bare MgO(100), Cl atom (bonded to Mg of the surface) of the adsorbed product of the step TiCl4 → TiCl3* + Cl*, coverage 0.71 per nm² by PBEsol ΔSCF on r2SCAN+rVV10 geometries (remark: its lab check passed, but had no case like this; the product may have lower forms) -> EB(Cl 2p3/2) (adsorbate-free surface E_vac = 0, calibrated to one experimental line) 200.99 eV
pristine (-111) facet of m-HfO2, surface Hf atom (bonded to 6 O, and to C of the adsorbate; 1.3 Å below the adsorbate-free surface's top heavy atom; one of 3 alike) beside intact adsorbed MgCp2, surface coverage 0.76 nm⁻² by PBEsol ΔSCF on r2SCAN+rVV10 geometries (remark: its lab check passed, but had no case like this; partly dissociated, with a bond stretched by over 18%; less sure for a transition metal in a compound) -> XPS chemical shift of Hf 4f7/2 from the substrate component 0.09 eV
bare β-Si3N4(0001), surface Si atom (bonded to 3 N, and to O of the adsorbate; 0.3 Å below the adsorbate-free surface's top heavy atom; Si-N 1.62 to 1.79 Å, Si-adsorbate O 1.75 Å) beside intact adsorbed Si(OEt)4, coverage 0.67 per nm² by HSE06 ΔSCF on r2SCAN+rVV10 geometries (remark: its lab check passed, but had no case like this; the surface is metastable, as it has a lower form; partly dissociated, with a bond stretched by over 18%) -> EB(Si 2p3/2) (adsorbate-free surface E_vac = 0, calibrated to one experimental line) 107.17 eV, XPS chemical shift of Si 2p3/2 from the substrate component 0.36 eV
Ga3AlP4 in P-43m, No. 215, Ti_Al center, ordered alloy by r2SCAN with HSE06 band edges (remark: less sure for a partly filled d or f shell; this method missed its lab check) -> (1+/0) charge transition level above the VBM 0.99 eV, (1+/0) charge transition level below the CBM 1.30 eV, (0/1-) charge transition level above the VBM 1.66 eV, (0/1-) charge transition level below the CBM 0.63 eV
HfZrO4 in Cmmm, Rh on Zr's site by HSE06 -> distance between Rh and its nearest neighbor O in the -1 charge state 2.07 Å, off-center displacement of Rh (charge state -1) 0.00 Å, distance between Rh and its nearest neighbor O in the -2 charge state 2.12 Å, off-center displacement of Rh (charge state -2) 0.00 Å, distance between Rh and its nearest neighbor O in the -3 charge state 2.23 Å, off-center displacement of Rh (charge state -3) 0.00 Å
HfSiO4 glass, reaction Hf-O + HBr → Hf-Br + H-O of one molecule with one Hf-O bond, attack at the Hf of one HfO6 unit, 2.02 Å bond taken as typical, leaving O shared by 3 Hf at 113° and 147° to this bond by PBE0-D3(BJ) on r2SCAN+rVV10 geometries (remark: a learned potential made the glass) -> calculated Eg(Γ) before the molecule arrives 6.71 eV
amorphous InZnO_x (In/Zn = 1/1), In atom (with a share of the trapped electrons; neighbours O at 2.13, 2.17, 2.19 and 2.45 Å; nearest metal Zn at 2.73 Å; 1.84 Å from the defect) at an O vacancy (charge 0; the missing O was bonded to 2 In and 2 Zn; nearest metals Zn at 1.7 Å, In at 1.8 Å, In at 2.1 Å, Zn at 2.3 Å and Zn at 3.0 Å) by r²SCAN (remark: such values missed their lab check, which had only other elements; a learned potential made the glass) -> ¹¹⁵In NMR quadrupolar coupling parameter C_Q -267 MHz, ηQ 0.33
Mg substituting for one Si atom in the first atomic plane of the Si-terminated (10-11) surface of MoSi2 in its hexagonal form by r2SCAN+rVV10 on rescaled rev-vdW-DF2 geometries (remark: the same calculation in rev-vdW-DF2 missed its lab check on pure metals) -> E_sub (Mg replacing Si, solid Mg and Si as references) 0.19 eV, solute segregation energy (zero at the corresponding site 4.5 Å deep, negative where this site is more stable) -1.18 eV
clean GaN(10-10) surface, reaction Al(CH3)3(g) → Al(CH3)2* + CH3* (dissociative adsorption; Al(CH3)2 goes to the N atom and CH3 to the Ga atom) at two top atoms that face each other across a trough (bare Ga and bare N), 1.32 nm² simulation cell by r2SCAN+rVV10 -> ΔZPE‡ (transition state minus adsorbed state) 0.02 eV, ΔE_ZPE of the TS with respect to the separated reactants 0.01 eV, ΔE_ZPE of adsorption, prior to reaction -0.01 eV, ΔZPE of reaction (separated reactants → product) 0.03 eV
carbon (C) in Fd-3m, No. 227, (O_C + B_C) complex, charge 0, spin 1/2, about Cs symmetry, nucleus: B with 3 C at 1.56 to 1.58 Å and 1 O at 1.58 Å, part of the defect, 2.81 Å from the atom with the most spin by HSE06 (remark: in a test radical the isotropic part was over 25% off the all-electron value) -> isotropic ¹¹B hyperfine coupling constant 0.22 MHz, axial part b of the boron-11 hyperfine tensor (where A∥ = a + 2b) 1.19 MHz
the product complex of the gas-phase ligand exchange RuOF4 + Al(CH3)2Cl → RuOClF3 + Al(CH3)2F, singlet by PBE0-D3(BJ)//ωB97X-D3(BJ) (remark: not checked against measurements) -> H(298 K) − ΣH(free reactants, 298 K) -152.0 kJ mol⁻¹
a Ge vacancy near the interface of SiO2 on Si0.75Ge0.25(110) strained to Si, 6.8 Å into the Si0.75Ge0.25 from interface 1, at a site bonded to 1 Ge + 3 Si by HSE06 (remark: one site in one model; a nearby site is lower; a lower state of another sort isn't counted; not converged with the cell's size; this method missed its lab check) -> effective U for charge state 0 0.80 eV
diffusion of the interstitial H along the coincidence interface of NiAl(110) with two sheets of graphene, 9:20 coincidence cell, 30° rotation, graphene strained 0.8% and -1.2% by rev-vdW-DF2 (remark: the same calculation in r2SCAN missed its lab check; an idealized interface) -> defect segregation energy with respect to bulk NiAl (negative = bound) -1.08 eV
zircon-type ZrSiO4, P_Si center, M_tot = 1 μ_B at q = -2, M_tot = 0 μ_B at q = -3, metastable state at q = -3 by DD-r2SCAN (remark: one charge is never the lowest (negative U); a lower electronic state was found; such values missed their lab check) -> Franck–Condon relaxation energy in charge state -2 after a vertical transition from charge state -3 1.33 eV, S (q = -2, from the q = -3 geometry) 29, effective mode energy in charge state -2, one-dimensional -2/-3 configuration coordinate 40 meV, Franck–Condon relaxation energy in charge state -3 after a vertical transition from charge state -2 1.25 eV, S (q = -3, from the q = -2 geometry) 30, effective mode energy in charge state -3, one-dimensional -2/-3 configuration coordinate 36 meV
shorted capacitor of wurtzite Al0.67Sc0.33N (0001) on Mo(110) and under Ti-ended TiN(111), 8 cation planes thick, ordered alloy with zigzag chains of the rarer cation, bcc Mo and rock-salt TiN strained to fit the film, abrupt single-domain model, polarized away from the top interface, at the interface that the polarization points away from by r2SCAN+rVV10 (remark: not checked against measurements; the top electrode is strained by up to 5.6%) -> number of contacts from film Sc to electrode Ti, normalized by interface area 14.5 per nm², d_min(Sc_film–Ti_electrode) 2.69 Å, average Sc–Ti contact length (Sc in the film, Ti in the electrode) 3.17 Å
4H-SiC in P63mc, vanadium (V, which isn't a vacancy) on Si's site next to a vacancy of Si, 4H polytype, charge -1, spin 1, on the hexagonal site of Si and the quasi-cubic site of Si, about Cs symmetry, nucleus: C with 3 Si at 1.83 Å, 3.33 Å from the atom with the most spin, mean of 2 alike by PBEsol on HSE06 geometries -> ¹³C Fermi contact term a 49.8 MHz, b(¹³C) (where A∥ = a + 2b) 19.6 MHz, spin density integrated over the atom's Voronoi cell 0.461 electrons